Task: estimate the HSE06 on r2SCAN+rVV10 geometries result for layered hexagonal (held flat) GaN with Mg on 25% of the cation sites and Hf on 25% of the cation sites (stress-free, one quasi-random Ga24Mg12Hf12N48 cell) (remark: not checked against measurements).
Answer: E − E<sub>wz</sub> 121.4 meV per formula unit

Task: estimate the PBE0-D3(BJ) on r2SCAN+rVV10 geometries result for one CO molecule in hydrogenated a-Si containing 10 atomic percent hydrogen (represented by H<sub>12</sub>Si<sub>108</sub>) (at one cell's lowest site, centred 2.63 Å from the nearest atom of the undisturbed glass, closest contact O to H 2.65 Å) (remark: not checked against measurements; a learned potential made the glass; for the intact gas, which may also react with the glass).
Answer: solution energy (relative to the free gas, negative if bound) -0.36 eV

Task: estimate the ωB97M-V//ωB97X-D3(BJ) result for the gas-phase dissociative ionization e⁻ + BCl2(NEtMe) → BCl2 + NEtMe⁺ (rearranged) + 2 e⁻ (remark: not checked against measurements).
Answer: thermodynamic threshold energy at 0 K 10.59 eV

Task: estimate the r2SCAN-D4//ωB97X-D3(BJ) result for the gas-phase dissociative ionization e⁻ + PH2Br → PH2 + Br⁺ + 2 e⁻ (remark: not checked against measurements).
Answer: thermodynamic threshold energy at 0 K 14.51 eV

Q: What does rev-vdW-DF2 give for adsorbed CCHCO on Ru(10-15)?
A: The net adsorbate charge (Bader partitioning of the electron density) is -1.16 e, the ΔΦ upon adsorption (1 adsorbate per 1.35 nm²) is -0.04 eV and the upper end of the adsorbate's harmonic vibrational spectrum is 3015 cm^-1.

Q: What does PBE0-D3(BJ)//ωB97X-D3(BJ) give for gaseous GaH(OEt) (name: ethoxohydridogallium) (remark: not checked against measurements)?
A: The vertical ionization potential is 7.99 eV, the AIE is 6.92 eV, the vertical electron affinity (VEA) is 0.96 eV, the adiabatic electron affinity is 1.47 eV and the VDE (anion) is 1.86 eV.

Task: estimate the PW6B95-D3(BJ)//ωB97X-D3(BJ) result for the product complex of the gas-phase ligand exchange SiHCl3 + Al(N(CH3)2)3 → SiCl3N(CH3)2 + AlH(N(CH3)2)2 (singlet) (remark: not checked against measurements).
Answer: enthalpy at 298 K with respect to the infinitely separated reactants -57.2 kJ mol⁻¹

Q: What does r2SCAN+rVV10 give for an isolated slab with 3 metal-atom layers built from bulk P21/c Hf<sub>0.5</sub>Zr<sub>0.5</sub>O<sub>2</sub> in the (111) orientation (Hf and Zr in alternate planes, with 4 × (O replaced by 2 F) on each face per 49 Å² cell) (remark: not checked against measurements)?
A: The mean Bader charge of the cations in cation layer 1, counted inward from the surface and averaged over the two faces is 2.75 e and the mean Bader charge of the cations in cation layer 2, counted inward from the surface and averaged over the two faces is 2.66 e.

Task: estimate the optB88-vdW//r2SCAN+rVV10 result for the reaction Hf(NMe2)4 → Hf(NMe2)3* + NMe2* (Hf(NMe2)4 = tetrakis(dimethylamido)hafnium) at a full inhibitor layer of 3-hexyne (bound by hexyne → C6H9* + ½ H2; 3.4 per nm²), less one molecule per cell, on bare Co(0001) (1.47 nm² cell) (remark: not checked against measurements; from a constrained structure, not a true saddle).
Answer: energy of the transition state with respect to the separated reactants 1.18 eV and activation energy from the adsorbed state 2.22 eV

Q: What does r2SCAN-D4//ωB97X-D3(BJ) give for gaseous MoO(NH2)2 (name: diamidooxomolybdenum) (remark: not checked against measurements; a ground state's spin is unsure)?
A: The vertical ionization potential is 6.71 eV, the AIE is 6.71 eV, the vertical electron affinity (VEA) is 0.03 eV and the adiabatic electron affinity is 0.87 eV.

Q: What does r2SCAN+rVV10 give for one hafnium atom on an unsupported 1T-phase PtS<sub>2</sub> monolayer with one sulfur vacancy on the upper side (where it lands from above) (remark: this method missed its lab check)?
A: The atom height above the monolayer mid-plane is 1.32 Å.

Task: estimate the rev-vdW-DF2//r2SCAN+rVV10 result for Si2Cl6 adsorbed on a full inhibitor layer of butanethiol (bound by BuSH → C4H9* + S* + ½ H2; 2.7 per nm²) on clean W(110) surface (1.48 nm² cell) (remark: not checked against measurements).
Answer: energy change on adsorption of the intact molecule (negative if bound) -0.61 eV

Task: estimate the ωB97M(2)//ωB97M-V result for the gas-phase reaction ZnI2 + H2O → ZnI(OH) + HI (remark: not checked against measurements; the saddle lies below the separated products; the barrier from the reactants' complex may be much higher).
Answer: one-step enthalpic barrier at 298 K, measured from the isolated reactants 90.0 kJ mol⁻¹

Q: What does DFT-r2SCAN give for Si on the Al site at the coincidence interface between NiAl(110) and Ta-terminated TaN(0001) in the WC structure (one solute atom per 1.51 nm², matched at 13:20 surface cells, rotated by 16.1°, TaN strained by 1.5% and -0.6%) (remark: not checked against measurements; an idealized interface, with no sites tried inside the TaN)?
A: The segregation energy at the most stable site, relative to a substitutional site in bulk NiAl (negative = favorable segregation) is -0.79 eV.

Q: What does r2SCAN+rVV10 give for a periodic (100) heterostructure of rutile-structured TiO<sub>2</sub> and SnO<sub>2</sub> (2 and 1 cation planes in turn, stress-free, space group Pnn2, the ideal rutile cell's axes) (remark: not checked against measurements; the rutile cell can't hold a distortion that may lower it)?
A: The lattice parameter a is 4.648 Å, the length of lattice vector b is 4.644 Å, the lattice constant c is 3.035 Å and the volume per formula unit is 32.76 Å^3.

Task: estimate the rev-vdW-DF2 result for MoO<sub>2</sub>Cl<sub>2</sub> adsorbed on clean cubic TaN(100) (distorted) (coverage 0.65 per nm², intact) (remark: the same calculation in r2SCAN+rVV10 missed its lab check; the thin slab distorts; the surface is metastable, as it has a lower form).
Answer: electronic adsorption energy ΔE<sub>ads</sub>, exothermic negative -5.84 eV

Task: estimate the harmonic transition-state theory on RPBE//rev-vdW-DF2 result for the reaction C2H2* → CHC* + H* on Mo(110) precovered with 10.7 O per nm² (1.12 nm² cell) (remark: the layer rearranges into a lower form than its reference; the layer has a lower arrangement that the search missed; the layer rearranges into a higher form than its reference, and a lower one may exist).
Answer: common logarithm of the rate constant of the back reaction in s⁻¹ per site, at 300 °C and unit coverages 4.9

Q: What does DLPNO-CCSD(T)/CBS//B3LYP-D4 plus ωB97M-V/SMD solvation give for the Ge–H bond-breaking reaction of Ge(SiH<sub>3</sub>)(OH)<sub>2</sub>–H, a cluster model for SiGe, with OH⁻(aq) (3 further explicit waters, etchant at 1 mol/L, associative path) (remark: this method missed its lab check; ωB97M-V's barriers for Ge and SiGe are far above those from measured etch rates)?
A: The free energy of activation ΔG<sub>act</sub> (25 °C, max. rise from reactants or any prior minimum) is 98.3 kJ mol⁻¹ and the log₁₀(k<sub>TST</sub>/s⁻¹) per bond (25 °C, [etchant] = 1 M) is -4.4.

Q: What does r2SCAN+rVV10 give for SnEt4 adsorbed on α-cristobalite SiO2(101) with 4.9 single silanols per nm² (coverage 0.61 per nm², intact)?
A: The closest nonbonded contact between adsorbate C and surface H is 2.39 Å.

Q: What does r2SCAN + spin-orbit coupling + Boltzmann transport with a constant mean free path give for Ca<sub>5</sub>Ir [Pnma] (r2SCAN structure, axes c < a < b) (remark: not checked against measurements)?
A: The transverse orbital magnetoresistance ratio averaged over three axes for field times mean free path of 100 T nm is 7.9 %, the transverse orbital magnetoresistance ratio averaged over three axes for field times mean free path of 1000 T nm is 130 %, the longitudinal orbital MR ratio [ρ(B) − ρ(0)]/ρ(0) at Bℓ = 100 T nm, three-axis mean is 3.8 % and the longitudinal orbital MR ratio [ρ(B) − ρ(0)]/ρ(0) at Bℓ = 1000 T nm, three-axis mean is 36 %.

Q: What does PBEsol on rescaled r2SCAN geometries give for C bound to the N vacancy in zirconium mononitride [Fm-3m] (C next to 6 Zr, including the vacancy's formation, C taken from CH4 with release of H2, removed N referred to the pure element) (remark: not checked against measurements)?
A: The solution energy without ZPE correction is 3.03 eV and the solution energy including r2SCAN zero-point energy is 2.49 eV.

Task: estimate the DFT-r2SCAN result for Y on Al's site in wurtzite AlN [P63mc].
Answer: Bader charge on Y for defect charge state q = 0 1.97 e

Task: estimate the rev-vdW-DF2 result for the sublimation Zn2(C6H14NO)2(Et)2(s) → Zn2(C6H14NO)2(Et)2(g) (C6H14NO has SMILES CC([O-])CCN(C)C) (molecular crystal, space group P-1, 2 formula units per primitive cell) (remark: this method missed its lab check on differences between like compounds; the volume may be wrong, to judge by measurements).
Answer: ZPE(gas) − ZPE(crystal) -3.3 kJ mol⁻¹

Task: estimate the ωB97X-D3(BJ) result for gas-phase ligand exchange between MoF<sub>6</sub> and Al(CH<sub>3</sub>)<sub>2</sub>Cl to form MoClF<sub>5</sub> and Al(CH<sub>3</sub>)<sub>2</sub>F.
Answer: Δ<sub>r</sub>S(298 K, 1 bar) 16.6 J/(mol K) and reaction zero-point energy change ΔE<sub>ZPE</sub> -0.8 kJ mol⁻¹

Task: estimate the ωB97M-V/SMD//B3LYP-D4 result for the aqueous cleavage of the Si-O bond of Si(OSiH3)2(OH)-OSiH3 (a cluster model of SiO2) by water (helped by acetic acid) (3 further explicit waters, etchant at 1 mol/L, associative path) (remark: this method missed its lab check).
Answer: E<sub>el</sub>(reactant complex) − E<sub>el</sub>(separated reactants) -52.1 kJ mol⁻¹, electronic energy of the Si–O bond-forming first transition state with respect to the separated reactants -12.9 kJ mol⁻¹, adduct-intermediate electronic energy measured from the reactants at infinite separation -17.1 kJ mol⁻¹, electronic energy of TS2 (Si–O bond cleavage and 2 H transfers) relative to separated reactants 23.1 kJ mol⁻¹ and ΔE<sub>elec</sub> of the product complex vs. separated reactants -38.1 kJ mol⁻¹

Task: estimate the LAK + Landauer transport result for the Σ11 (77-1)/(-5-57)[1-10] asymmetric tilt grain boundary in fcc Ir (remark: the same calculation in r2SCAN missed its lab check).
Answer: AR 0.584 fΩ m², electron reflection coefficient R (mean), (77-1) side incidence 54.0 %, electron reflection coefficient R (mean), (-5-57) side incidence 52.0 % and area-normalized Landauer conductance 0.9069 ×10¹⁵ S/m²

Task: estimate the r2SCAN+rVV10 result for Ge-alloyed polar Pca2₁ ZrO<sub>2</sub> with Ge on 6.25% of cation sites ((111) film at -2% biaxial strain, one quasi-random Zr30Ge2O64 cell, uniform polarization reversal with the polar and spacer layers swapping roles) (remark: not checked against measurements; the path passes a structure below both polar states; probably an upper bound).
Answer: barrier height for polarization switching 6.1 meV per formula unit

Q: What does ωB97M-V/SMD//B3LYP-D4 with no outer waters give for [CaF(H<sub>2</sub>O)<sub>7</sub>]⁺(aq) (dodecahedral, singlet)?
A: The net atomic charge of calcium from intrinsic atomic orbitals is 1.77 e, the IAO charge on the F ligand is -0.80 e, the mean IAO partial charge on the H₂O ligands is 0.00 e and the q<sub>IAO</sub>(most positive H) is 0.429 e.

Q: What does LAK ΔSCF on r2SCAN geometries give for an O atom (neighbours Zn at 1.99 Å (which has 4 O), Zn at 2.00 Å (4 O), Zn at 2.02 Å (3 O), Zn at 2.03 Å (3 O); 1.81 Å from the defect) at an O vacancy holding two H (charge 0; as two H on metals; the missing O was bonded to 4 Zn; nearest metals Zn at 1.9 Å, Zn at 2.0 Å, Zn at 2.1 Å, Zn at 2.1 Å and Zn at 3.7 Å) in amorphous indium gallium zinc oxide with an atomic ratio of In:Ga:Zn = 1:1:4 (remark: not checked against measurements; a learned potential made the glass; includes a lasting rearrangement of the glass)?
A: The oxygen 1s core-level binding energy minus its mean value in the film without defects is 0.02 eV.

Task: estimate the DFT-r2SCAN result for substitutional chlorine (Cl<sub>C</sub>) in cubic diamond (carbon) (in its lowest form at each charge).
Answer: lowest principal value of the elastic dipole tensor for q = -1, E<sub>F</sub> = E<sub>VBM</sub> (positive = expansive) 21.8 eV, second-largest principal value of the elastic dipole tensor P<sub>ij</sub> at q = -1 with the Fermi level at the valence band edge (positive sign for expansion) 22.8 eV and elastic dipole tensor, max. principal value (q = -1, E<sub>F</sub> at VBM, > 0 for expansion) 62.2 eV

Task: estimate the rev-vdW-DF2 result for Ir_2 on bare Ge(100)-p(2×2) featuring buckled surface dimers, no passivation (lowest form found, including any reaction with the surface) (remark: the same calculation in r2SCAN+rVV10 missed its lab check; may include a change of the surface itself; an atom lies within the surface; it reacts with the surface, and a lower structure may well be missing).
Answer: island binding energy per atom with respect to well-separated adatoms (> 0 if bound) 1.13 eV, energy per metal atom referenced to the bulk phase of the metal 0.50 eV and binding energy per atom relative to free atoms (positive = bound) 7.21 eV

Task: estimate the CCSD(T)//PBE0-D3(BJ) result for the gas-phase reaction GeMe3(NHtBu) → GeMe3(NH2) + Me2C=CH2 (remark: not checked against measurements).
Answer: reaction enthalpy change, ΔH<sub>rxn</sub> (298 K) 61.7 kJ mol⁻¹